AM05 predicts that monoclinic Ga₃Al₅N₇As (Cm) has a N(E) within ~0.4 eV of EF of 0.032 states/eV per atom.

rev-vdW-DF2 gives a neutral vacant P site (Va_P) (next to 6 Ru and 3 Zr) in trigonal zirconium ruthenium phosphide (P31m) (27-atom supercell) a N(E) within ~0.4 eV of EF of 0.481 states/eV per atom.

r2SCAN+D3(BJ) gives a neutral vacant Zr site (Va_Zr) (site 2 of 2) in trigonal Hf₃Zr₂Se₆Te₄ (P3m1) (45-atom supercell) a N(E) within ~0.4 eV of EF of 0.161 states/eV per atom.

HSEsol predicts that trigonal InGeGaTe₃ (P3m1) has a N(E) within ~0.4 eV of EF of 0.333 states/eV per atom.

DFT (r2SCAN) predicts that Cd on the Mg site (Cd_Mg) in tetragonal Mg₂Rh (I4/mcm) (1-in-16 replacement) has a N(E) within ~0.4 eV of EF of 0.384 states/eV per atom.

r2SCAN+SOC gives orthorhombic W₅Mo₃ (Pmm2) a N(E) within ~0.4 eV of EF of 0.475 states/eV per atom.

hybrid DFT (HSE06) gives Mg on the In site (Mg_In) (site 2 of 4) in orthorhombic In₄GaAlSb₆ (Pmm2) (1-in-8 replacement) (remark: doubtful) a N(E) within ~0.4 eV of EF of 0.349 states/eV per atom.

optB86b-vdW predicts that In substituting for Zn in Ni4Cu3Zn (I4/mmm) (1 in 4) has a N(E) within ~0.4 eV of EF of 1.126 states/eV per atom.

hybrid DFT (HSE06) gives neutral La on the Ag site (La_Ag) (16-fold site) in cubic LaAg₅ (F4̄3m) (24-atom supercell) a N(E) within ~0.4 eV of EF of 0.471 states/eV per atom.

LAK predicts that a neutral Ti-on-Ni antisite in TiRuNiAl (F-43m) (32-atom cell) has a N(E) within ~0.4 eV of EF of 0.634 states/eV per atom.

DFT (r2SCAN) gives tetragonal CrRh₂Pt (P4/mmm) a N(E) within ~0.4 eV of EF of 1.056 states/eV per atom, a spin polarization near EF of 32.80 % and a maximum local spin moment of 2.850 μB.

rMS-RPBEl predicts that neutral As on the Al site (As_Al) (next to 6 As) in rhombohedral Al₂PAs (R3̄m) (32-atom supercell) has a N(E) within ~0.4 eV of EF of 0.277 states/eV per atom.